DFT results

Formula, Space group, Case, Method, Computed bandgap energy [eV]
Ni₂Al₃, I4/mmm, -, HSE, 0.00
TiNiSi₃, Cmmm, same cell size and shape as ZrNiSi₃, AM05, 0.00
W₃Si₂, P4/mbm, same cell size and shape as Nb₃Si₂, r²SCAN, 0.00
HgMg₂Zn₂STe₄, P1, same cell size and shape as HgZn₂Cd₂STe₄, r²SCAN, 1.41
MgHgGe₂As₄, I4̄, -, HSE, 0.67
Ta₃TiC₂Si₂, P3m1, -, r2SCAN+SOC, 0.00
ZrTi₂GeO₈, Cm, 10 GPa, DFT-LDA, 2.52
Pb₂CdSnTe₄, Cccm, -0.8% uniaxial deformation along [100], HSE, 0.00